Calculated properties

- HfSTe, freestanding sheet: PBE IP 5.33 eV
- gallium telluride, freestanding sheet, +2% uniaxial strain in its plane, at right angles to a shortest lattice vector: PBEsol IP 5.10 eV
- MoWO6, freestanding sheet, -2% biaxial strain in its plane: LDA (remark: doubtful) IP 8.85 eV
- aluminium chloride, freestanding sheet, +1% biaxial strain in its plane: HSE06@PBE IP 8.96 eV